Simulation summary

The (010) surface of ZrTi2Nb6 [C2/m] (4.6 Å film) was studied in HSE12s (remark: doubtful: it includes the strain energy of another functional's geometry), where its specific surface energy equals 2.03 J/m2.
Within HSE06, neutral palladium on the selenium site in palladium monoselenide [R3m, No. 160] (30-atom supercell, Se-rich conditions) (remark: doubtful: it includes the strain energy of another functional's geometry) is found to have a formation energy E_f of 2.05 eV.
Within r2SCAN, a neutral scandium monovacancy in Sc₂Pd₂Ag [P4/mbm, No. 127] (periodic cell with 30 atoms) is found to have an electronic density of states near the Fermi level (within about 0.4 eV) of 0.547 states/eV per atom.
Within HSE06, the (010) surface of TaNiP [Pnma] (3.6 Å film) (remark: doubtful: it includes the strain energy of another functional's geometry) is found to have a specific surface energy of 2.24 J/m2.
The (100) surface of CsRb4F5 [C2/m] (11.6 Å film) was studied in r2SCAN, where its E_vac − E_CBM equals 0.74 eV.
Within rVV10, Zn₄TeSe₃ [R3̄m, No. 166] is found to have a c33 of 29.22 GPa, a c44 of 7.87 GPa, a highest Γ-point phonon frequency of the simulation cell of 202.2 1/cm, a ZnTe–ZnSe mixing energy (R3̄m endmembers as reference) of 6.070 meV atom⁻¹ and a Poisson's ratio (Hill) of 0.271.
Within OFR2, MgAg₃Ga₃(101̄1) [R3̄, No. 148] (12.2 Å slab) (remark: doubtful: it includes the strain energy of another functional's geometry) is found to have a specific surface energy of 0.84 J/m2.
Indium-site tantalum in phi-AgIn₂ [I4/mcm, No. 140] (1 out of 16) was studied in r2SCAN, where its substitution energy equals 2.22 eV.
The (111) surface of Sc2CrH6 [Fm-3m] (15.0 Å film) was studied in HSE06, where its E_vac − E_CBM equals 1.96 eV.
A neutral native nitrogen interstitial in VNCl₄ [P1̄, No. 2] (periodic cell with 36 atoms) was studied in r2SCAN+D3(BJ), where its largest atomic shift in the host crystal equals 3.018 angstrom.
A neutral native nitrogen interstitial in Ta₆NbN₇ [Amm2, No. 38] (periodic cell with 28 atoms) was studied in vdW-DF, where its electronic density of states near the Fermi level (within about 0.4 eV) equals 0.165 states/eV per atom.
Within LDA, Pd₂In₃ [P3̄m1, No. 164] (remark: doubtful) is found to have an electronic density of states near the Fermi level (within about 0.4 eV) of 0.332 states/eV per atom.
Au₂Cu₃(0001) [R3̄m, No. 166] (3.6 Å slab) was studied in PBEsol (remark: doubtful: the k-mesh, or the interpolation on it, may be too coarse), where its work function Φ equals 5.22 eV.
Pt₂GaSi(001) [P2₁/m, No. 11] (6.2 Å slab) was studied in r2SCAN, where its work function Φ equals 3.95 eV.
Within PBEsol, La₄Sn₃ [I4̄3d, No. 220] is found to have a ΔHf of -0.79 eV per atom.
Ag3Cu2 [P4mm] was studied in r2SCAN, where its electronic density of states near the Fermi level (within about 0.2 eV) equals 0.288 states/eV per atom.
Selenium-site iodine (next to 1 Hg and 3 Mg) in MgHgSe₂ [Pmn2₁, No. 31] (1 out of 16) was studied in PET-MAD-S 1.6 (machine-learned potential), where its substitution energy equals 0.33 eV.
Within r2SCAN, SrPtIn(001) [P2₁3, No. 198] (14.0 Å slab) is found to have an electronic density of states near the Fermi level (within about 0.2 eV) of 0.480 states/eV per atom.
Within HSEsol, Zr₃NbBi(100) [C2/m, No. 12] (10.9 Å slab) (remark: doubtful: it includes the strain energy of another functional's geometry) is found to have a specific surface energy of 1.89 J/m2.
Within PET-OMAD-S+D3(BJ) (machine-learned potential), IrSiTe(001) [P2₁/c, No. 14] (11.6 Å slab) is found to have a specific surface energy of 1.77 J/m2.
Within HSE06, a neutral nickel monovacancy in NiTeO₄ [Imma, No. 74] (periodic cell with 24 atoms) (remark: not the ground state) is found to have a calculated max. energy gap near EF of 2.467 eV, a calculated ε(lowest unoccupied) − ε(highest occupied) of 2.467 eV, a net magnetic moment of the simulation cell (spin only) of 4 Bohr magnetons and a largest single-site spin moment (m_max) of 1.741 Bohr magnetons.
Within r2SCAN+D3(BJ), Ag₂N₂C₂SO [Pm, No. 6] is found to have a CBM effective mass of 0.69 m₀.
YTi₂Al₄(100) [I4/mmm, No. 139] (3.4 Å slab) was studied in HISS, where its work function Φ equals 4.46 eV.
Within HSE06, the (11-20) surface of Hg3Zn2Te5 [R3m] (9.0 Å film) is found to have an E_vac − E_CBM of 3.84 eV.
Within r2SCAN, Eu2Ca4Sn3Pb5 [C2] is found to have a ΔHf of -0.57 eV per atom.
Ge substituting for Al (site 1 of 2) in RhNiAl2 [P4/mmm] (1 in 12) was studied in PBEsol, where its substitution energy equals 1.23 eV.
Ca substituting for Sn in 4H-SnS2 [P63mc] (1 in 8) was studied in rVV10 (remark: doubtful), where its net magnetic moment of the simulation cell (spin only) equals 0.921 Bohr magnetons and its largest single-site spin moment (m_max) equals 0.106 Bohr magnetons.
Within HSE06, Cl substituting for O in Na2LaO6I [R-3] (1 in 18) is found to have a calculated max. energy gap near EF of 1.529 eV, a calculated ε(lowest unoccupied) − ε(highest occupied) of 1.529 eV, a net magnetic moment of the simulation cell (spin only) of 1 Bohr magnetons and a largest single-site spin moment (m_max) of 0.165 Bohr magnetons.
A neutral tungsten monovacancy (site 2 of 3) in W₃VS₅Se₃ [P3m1, No. 156] (periodic cell with 36 atoms) was studied in MVS, where its electronic density of states near the Fermi level (within about 0.4 eV) equals 0.129 states/eV per atom, its spin polarisation in the vicinity of the Fermi level equals -26.22 %, its net magnetic moment of the simulation cell (spin only) equals 2.936 Bohr magnetons and its largest single-site spin moment (m_max) equals 0.984 Bohr magnetons.
A neutral native strontium interstitial in SrRu₂IrGa₄ [R3̄m, No. 166] (32-atom simulation cell, with respect to the elemental phases) was studied in r2SCAN, where its formation energy E_f equals 3.68 eV.
Within LDA, Ge₅Si₃C₂(010) [Imm2, No. 44] (5.4 Å slab) is found to have a work function Φ of 4.81 eV.
A neutral palladium monovacancy (next to 12 Pd) in MoPd₄ [R3̄m, No. 166] (35-atom supercell, Pd-rich conditions) was studied in r2SCAN, where its formation energy E_f equals 1.39 eV.